{"formula": "aqueous reaction of OH⁻ with [In(OH)₃-OSi(OH)₃]⁻ (a cluster representing a silicate of In) that breaks the In–O bond", "case": "1 M etchant, +3 explicit H2O, hydrolytic cleavage", "xc": "ωB97M-V/C-PCM//B3LYP-D4", "remark": "this method missed its lab check; the change with temperature is unreliable; continuum solvation is poor at so high a charge; the metal has fewer neighbors than in many solids, so may react far more easily than its film; the metal may hold too few waters; ωB97M-V's barriers on metals are below measured ones; forms with a further bridge, which can be much lower, were left out", "decadic logarithm of the Eyring–Polanyi rate per bond in s⁻¹ at 80 °C with etchant at 1 mol dm⁻³": 7.5}
{"formula": "the aqueous cleavage of the Ga-Sb bond of GaCl2(H2O)-SbH2 (a cluster model of GaSb) by H3PO4", "case": "3 further explicit waters, etchant at 1 mol/L, direct path with no adduct", "xc": "r2SCAN-D4/SMD//B3LYP-D4", "remark": "this method missed its lab check; the change with temperature is unreliable; a lower path may exist; the metal has fewer neighbors than in many solids, so may react far more easily than its film; the metal may hold too few waters; ωB97M-V's barriers on metals are below measured ones", "decadic logarithm of the Eyring–Polanyi rate per bond in s⁻¹ at 80 °C with etchant at 1 mol dm⁻³": -4.4, "decadic logarithm of the Eyring–Polanyi rate per bond in s⁻¹ at 160 °C with etchant at 1 mol dm⁻³": -1.7}
{"formula": "breaking of the Si–N bond by aqueous HF plus H₃O⁺ in a Si(NHSiH₃)(OSiH₃)(OH)-NHSiH₃ cluster representing silicon oxynitride", "case": "explicit solvation by 3 extra waters, 1 molar etchant in preassociated form, associative channel", "xc": "r2SCAN-D4/SMD//B3LYP-D4", "remark": "this method missed its lab check; the change with temperature is unreliable; ωB97M-V's Si-N barriers are far below those from measured etch rates", "log10 of the per-bond transition state theory rate in s⁻¹ at 80 °C with 1 M preformed etchant complex": 6.9}
{"formula": "aqueous cleavage of the Si-Si bond of SiH(OSiH3)(SiH3)-SiH3 (a cluster model of silicon's native oxide) by HF", "case": "3 extra explicit H2O, [etchant] = 1 M, associative pathway", "xc": "ωB97M-V/C-PCM//B3LYP-D4", "remark": "this method missed its lab check; the change with temperature is unreliable", "decadic logarithm of the Eyring–Polanyi rate per bond in s⁻¹ at 80 °C with etchant at 1 mol dm⁻³": -3.3}
{"formula": "Si–N bond cleavage by F⁻ in the silicon nitride cluster model Si(OH)₃-N(SiH₃)₂ in aqueous solution", "case": "3 extra explicit H2O, [etchant] = 1 M, associative pathway", "xc": "PBE0-D3(BJ)/SMD//B3LYP-D4", "remark": "this method missed its lab check; the change with temperature is unreliable; ωB97M-V's Si-N barriers are far below those from measured etch rates", "decadic logarithm of the Eyring–Polanyi rate per bond in s⁻¹ at 80 °C with etchant at 1 mol dm⁻³": -0.9}
{"formula": "breaking of the Si–N bond by two molecules of aqueous HF in a Si(NHSiH₃)₃-NH₂ cluster representing silicon nitride", "case": "explicit solvation by 3 extra waters, 1 molar etchant in preassociated form, associative channel", "xc": "LC-ωPBE-D3(BJ)/SMD//B3LYP-D4", "remark": "this method missed its lab check; the change with temperature is unreliable; ωB97M-V's Si-N barriers are far below those from measured etch rates", "log10 of the per-bond transition state theory rate in s⁻¹ at 80 °C with 1 M preformed etchant complex": 7.8}
{"formula": "Si(SiH₃)₃-H + H2O (aqueous Si–H cleavage, NH₃-assisted, Si cluster model)", "case": "3 extra explicit H2O, [etchant] = 1 M, associative pathway", "xc": "r2SCAN-D4/SMD//B3LYP-D4", "remark": "this method missed its lab check; the change with temperature is unreliable", "decadic logarithm of the Eyring–Polanyi rate per bond in s⁻¹ at 80 °C with etchant at 1 mol dm⁻³": -1.8}
{"formula": "aqueous-phase Si–N bond cleavage by H2O, aided by ethylenediamine, in the SiN_x model cluster Si(NHSiH₃)₂F-NHSiH₃", "case": "3 extra explicit H2O, [etchant] = 1 M, associative pathway", "xc": "LC-ωPBE-D3(BJ)/SMD//B3LYP-D4", "remark": "this method missed its lab check; the change with temperature is unreliable; ωB97M-V's Si-N barriers are far below those from measured etch rates", "decadic logarithm of the Eyring–Polanyi rate per bond in s⁻¹ at 80 °C with etchant at 1 mol dm⁻³": 3.9}
{"formula": "aqueous Ge–H oxidation of Ge, modeled by the cluster Ge(GeH₃)(OH)₂-H, with HO₂⁻ as the oxidizing agent", "case": "3 extra explicit H2O, [etchant] = 1 M, multistep oxidation pathway", "xc": "LC-ωPBE-D3(BJ)/SMD//B3LYP-D4", "remark": "this method missed its lab check; the change with temperature is unreliable; ωB97M-V's barriers for Ge and SiGe are far above those from measured etch rates", "decadic logarithm of the Eyring–Polanyi rate per bond in s⁻¹ at 80 °C with etchant at 1 mol dm⁻³": -8.1}
{"formula": "HF₂⁻ attack on the phosphosilicate glass (PSG) model cluster Si(OH)₃-OPO(OH)₂ in water with rupture of the Si–O bond", "case": "3 extra explicit H2O, [etchant] = 1 M, associative pathway", "xc": "DLPNO-CCSD(T)/CBS//B3LYP-D4 plus ωB97M-V/SMD solvation", "remark": "this method missed its lab check; the change with temperature is unreliable", "decadic logarithm of the Eyring–Polanyi rate per bond in s⁻¹ at 80 °C with etchant at 1 mol dm⁻³": 8.1}
{"formula": "aqueous-phase Si-O bond-breaking reaction between the HF₂⁻ anion and SiH₃-OH", "case": "3 extra explicit H2O, [etchant] = 1 M, associative pathway", "xc": "r2SCAN-D4/SMD//B3LYP-D4", "remark": "this method missed its lab check; the change with temperature is unreliable", "decadic logarithm of the Eyring–Polanyi rate per bond in s⁻¹ at 80 °C with etchant at 1 mol dm⁻³": 4.5}
{"formula": "Si–O bond cleavage in Si(OH)₂F-OSiH₃ (a cluster model of SiO₂) by H₃PO₄ together with H₃O⁺ in aqueous solution", "case": "explicit solvation by 3 extra waters, 1 molar etchant in preassociated form, associative channel", "xc": "ωB97M-V/C-PCM//B3LYP-D4", "remark": "this method missed its lab check; the change with temperature is unreliable", "log10 of the per-bond transition state theory rate in s⁻¹ at 80 °C with 1 M preformed etchant complex": 1.1, "log10 of the per-bond transition state theory rate in s⁻¹ at 160 °C with 1 M preformed etchant complex": 1.3}
{"formula": "Si–Ge bond cleavage in Si(GeH₃)₃-GeH₃ (a cluster model of SiGe) by HF₂⁻ in aqueous solution", "case": "3 extra explicit H2O, [etchant] = 1 M, associative pathway", "xc": "LC-ωPBE-D3(BJ)/SMD//B3LYP-D4", "remark": "this method missed its lab check; the change with temperature is unreliable; ωB97M-V's barriers for Ge and SiGe are far above those from measured etch rates", "decadic logarithm of the Eyring–Polanyi rate per bond in s⁻¹ at 80 °C with etchant at 1 mol dm⁻³": -7.0}
{"formula": "Ge–Si bond oxidation in Ge(SiH₃)(OH)₂-SiH₃ (SiGe cluster model) by aqueous H₂O₂", "case": "no further explicit waters, etchant at 1 mol/L, one-step oxidation", "xc": "ωB97M-V/C-PCM//B3LYP-D4", "remark": "this method missed its lab check; the change with temperature is unreliable; B3LYP-D4 and ωB97M-V disagree, so the saddle may be misplaced; a lower path may exist; probably too high, as this functional overestimates saddles with a long O-O bond; ωB97M-V's barriers for Ge and SiGe are far above those from measured etch rates", "decadic logarithm of the Eyring–Polanyi rate per bond in s⁻¹ at 80 °C with etchant at 1 mol dm⁻³": -12.0}
{"formula": "the aqueous cleavage of the Y-O bond of Y(OH)2(H2O)-OY(OH)2(H2O) (a cluster model of Y2O3) by HCl", "case": "3 further explicit waters, etchant at 1 mol/L, its parts already together, a path on which the metal first binds the new group", "xc": "PBE0-D3(BJ)/SMD//B3LYP-D4", "remark": "this method missed its lab check; the change with temperature is unreliable; the metal has fewer neighbors than in many solids, so may react far more easily than its film; the metal may hold too few waters; ωB97M-V's barriers on metals are below measured ones; forms with a further bridge, which can be much lower, were left out", "log10 of the per-bond transition state theory rate in s⁻¹ at 80 °C with 1 M preformed etchant complex": 5.6}
{"formula": "aqueous cleavage of the Sn-O bond of Sn(OH)3-OIn(OH)2(H2O) (a cluster model of an oxide of In, Ga, Zn or Sn, such as IGZO or ITO) by water", "case": "hydrolysis pathway, in pure water, 3 extra water molecules treated explicitly", "xc": "PBE0-D3(BJ)/SMD//B3LYP-D4", "remark": "this method missed its lab check; the change with temperature is unreliable; the metal has fewer neighbors than in many solids, so may react far more easily than its film; the metal may hold too few waters; ωB97M-V's barriers on metals are below measured ones; forms with a further bridge, which can be much lower, were left out", "log10 of the Eyring rate constant per bond (s⁻¹) in pure water at 80 °C": 6.0, "log10 of the Eyring rate constant per bond (s⁻¹) in pure water at 160 °C": 7.2}
{"formula": "the aqueous cleavage of the Si-O bond of Si(C3H7)(OH)2-OSiH3 (a cluster model of a low-k film or a silane's monolayer) by acid hydrolysis with H3O⁺", "case": "3 further explicit waters, etchant at 1 mol/L, associative path", "xc": "LC-ωPBE-D3(BJ)/SMD//B3LYP-D4", "remark": "this method missed its lab check; the change with temperature is unreliable; probably too high, as the hydronium must stay beside the bond", "decadic logarithm of the Eyring–Polanyi rate per bond in s⁻¹ at 80 °C with etchant at 1 mol dm⁻³": -2.2, "decadic logarithm of the Eyring–Polanyi rate per bond in s⁻¹ at 160 °C with etchant at 1 mol dm⁻³": -1.3}
{"formula": "aqueous-phase reaction of H₂O₂ with the aluminum silicate model cluster Al(OH)₂(H₂O)–OSi(OH)₃ that breaks the Al–O bond but preserves the O–O bond", "case": "3 additional explicit water molecules, 1 M etchant, pathway in which the metal first binds the incoming group", "xc": "DLPNO-CCSD(T)/CBS//B3LYP-D4 plus ωB97M-V/SMD solvation", "remark": "this method missed its lab check; the change with temperature is unreliable; the metal has fewer neighbors than in many solids, so may react far more easily than its film; the metal may hold too few waters; ωB97M-V's barriers on metals are below measured ones; forms with a further bridge, which can be much lower, were left out", "decadic logarithm of the Eyring–Polanyi rate per bond in s⁻¹ at 80 °C with etchant at 1 mol dm⁻³": 2.0}
{"formula": "the aqueous cleavage of the Ge-O bond of Ge(OH)3-OGe(OH)3 (a cluster model of GeO2) by acetic acid", "case": "3 further explicit waters, etchant at 1 mol/L, associative path", "xc": "PBE0-D3(BJ)/SMD//B3LYP-D4", "remark": "this method missed its lab check; the change with temperature is unreliable", "decadic logarithm of the Eyring–Polanyi rate per bond in s⁻¹ at 80 °C with etchant at 1 mol dm⁻³": 4.6}
{"formula": "Si–O bond cleavage in Si(OH)₂F-OSiH₃ (SiO₂ cluster model) by two HF molecules in aqueous solution", "case": "explicit solvation by 3 extra waters, 1 molar etchant in preassociated form, associative channel", "xc": "ωB97M-V/C-PCM//B3LYP-D4", "remark": "this method missed its lab check; the change with temperature is unreliable", "log10 of the per-bond transition state theory rate in s⁻¹ at 80 °C with 1 M preformed etchant complex": 2.9}
{"formula": "Si nitride Si-N bond cleavage by OH⁻ (Si(NH₂)₂F-NHSiH₃ cluster, aqueous phase)", "case": "2 extra explicit H2O, [etchant] = 1 M, associative pathway", "xc": "ωB97M-V/C-PCM//B3LYP-D4", "remark": "this method missed its lab check; the change with temperature is unreliable; ωB97M-V's Si-N barriers are far below those from measured etch rates", "decadic logarithm of the Eyring–Polanyi rate per bond in s⁻¹ at 80 °C with etchant at 1 mol dm⁻³": 4.7}
{"formula": "the aqueous cleavage of the Ge-O bond of GeH3-OH by F⁻", "case": "3 further explicit waters, etchant at 1 mol/L, associative path", "xc": "PBE0-D3(BJ)/SMD//B3LYP-D4", "remark": "this method missed its lab check; the change with temperature is unreliable; rough, as its top isn't a saddle", "decadic logarithm of the Eyring–Polanyi rate per bond in s⁻¹ at 80 °C with etchant at 1 mol dm⁻³": -0.6}
{"formula": "In–N bond cleavage in In(OH)F(H₂O)-NHIn(OH)₂(H₂O) (a cluster model of InN) by OH⁻ in aqueous solution", "case": "1 M etchant, +3 explicit H2O, hydrolytic cleavage", "xc": "ωB97M-V/C-PCM//B3LYP-D4", "remark": "this method missed its lab check; the change with temperature is unreliable; the metal has fewer neighbors than in many solids, so may react far more easily than its film; the metal may hold too few waters; ωB97M-V's barriers on metals are below measured ones; forms with a further bridge, which can be much lower, were left out", "decadic logarithm of the Eyring–Polanyi rate per bond in s⁻¹ at 80 °C with etchant at 1 mol dm⁻³": 5.6}
{"formula": "OH⁻-induced rupture of the Si–C bond of Si(OH)₃-C(SiH₃)₃ (a molecular model of SiC or SiCO) in aqueous media", "case": "3 extra explicit H2O, [etchant] = 1 M, associative pathway", "xc": "r2SCAN-D4/SMD//B3LYP-D4", "remark": "this method missed its lab check; the change with temperature is unreliable", "decadic logarithm of the Eyring–Polanyi rate per bond in s⁻¹ at 80 °C with etchant at 1 mol dm⁻³": 3.1}